| formula | space group | case | lab value | theory | remark | result |
|---|---|---|---|---|---|---|
| ordered Sc$_{0.125}$In$_{0.125}$Al$_{0.75}$N | P3m1 | neutral interstitial oxygen, 48-atom host supercell | - | N12-SX | - | calculated largest energy gap near the Fermi level 2.799 eV; calculated energy gap between occupied and unoccupied states 2.799 eV |
| pseudobrookite-type TiAl$_{2}$O$_{5}$ | - | zinc atom occupying an aluminum lattice site, substitution level 1/12 | - | HSE06 | - | calculated largest energy gap near the Fermi level 3.560 eV; calculated energy gap between occupied and unoccupied states 1.065 eV; net spin magnetisation per cell 1 μ_B; maximum atom-resolved spin moment 0.306 μ_B |
| Ga4P2AsSb | P2221 | C substituting for P (site 1 of 2), 1 in 8 | - | r2SCAN | - | calculated largest energy gap near the Fermi level 0.610 eV; calculated energy gap between occupied and unoccupied states 0.000 eV |
| In$_{3}$Np | Pm$\bar{3}$m | yttrium atom occupying a neptunium lattice site, substitution level 1/8 | - | CAM-B3LYP | doubtful | calculated largest energy gap near the Fermi level 2.951 eV; calculated energy gap between occupied and unoccupied states 2.951 eV |
| α-quartz GeO$_{2}$ | - | palladium atom occupying a germanium lattice site, substitution level 1/9 | undoped GeO2 (hexagonal, quartz type, P3121): band gap 6.6 eV | GW (G₀W₀@r²SCAN) | - | calculated largest energy gap near the Fermi level 2.803 eV; calculated energy gap between occupied and unoccupied states 2.803 eV |
| Cu$_{2}$MgO$_{4}$ | I4$_{1}$/amd | neutral vacant magnesium site, 28-atom host supercell | - | HSE06 | doubtful | calculated largest energy gap near the Fermi level 0.757 eV |
| In$_{2}$S$_{3}$ | P1 | antimony atom occupying a sulfur lattice site (site 2 of 3), substitution level 1/21 | undoped In2S3 (I41/amd): band gap 2.1 eV | HSE06+D3(BJ) | doubtful | calculated largest energy gap near the Fermi level 0.745 eV |
| ordered PbS$_{0.875}$Se$_{0.125}$ | Cmmm | iodine atom occupying a sulfur lattice site (site 2 of 3), substitution level 1/14 | - | HSE06 | - | calculated largest energy gap near the Fermi level 0.743 eV; calculated energy gap between occupied and unoccupied states 0.000 eV |
| NiMg$_{7}$O$_{8}$ | P4/mmm | neutral vacant oxygen site (site 3 of 4), 32-atom host supercell | - | vdW-DF-cx | doubtful: the moment doesn't fit the electron count, so bands are partly filled on this k-mesh | calculated largest energy gap near the Fermi level 0.909 eV; calculated energy gap between occupied and unoccupied states 0.000 eV |
| M'-type TaLuO$_{4}$ | - | yttrium atom occupying a lutetium lattice site, substitution level 1/4 | - | HSE06 | - | calculated largest energy gap near the Fermi level 5.713 eV; calculated energy gap between occupied and unoccupied states 5.713 eV |
| rock salt NaH | - | neutral vacant hydrogen site, 54-atom host supercell | - | r2SCAN | - | calculated largest energy gap near the Fermi level 2.501 eV; calculated energy gap between occupied and unoccupied states 1.258 eV |
| monoclinic TaLaO$_{4}$ | - | niobium atom occupying a tantalum lattice site, substitution level 1/4 | - | B1WC | - | calculated largest energy gap near the Fermi level 4.586 eV; calculated energy gap between occupied and unoccupied states 4.586 eV |
| PdNa$_{2}$Se$_{2}$ | Cmc2$_{1}$ | - | - | LDA | - | calculated largest energy gap near the Fermi level 0.571 eV; calculated energy gap between occupied and unoccupied states 0.571 eV |
| Cu$_{2}$Mg$_{2}$Ba$_{3}$Sb$_{4}$ | P$\bar{3}$m1 | rubidium atom occupying a barium lattice site (12-fold site), substitution level 1/12 | - | HSE06 | - | calculated largest energy gap near the Fermi level 0.636 eV; calculated energy gap between occupied and unoccupied states 0.000 eV |
| NaN3 | R-3m | - | - | HISS | - | calculated largest energy gap near the Fermi level 5.897 eV; calculated energy gap between occupied and unoccupied states 5.897 eV |
| CsMgAgSe2 | C2/m | - | - | DD-PBE0 | - | calculated largest energy gap near the Fermi level 3.512 eV; calculated energy gap between occupied and unoccupied states 3.512 eV |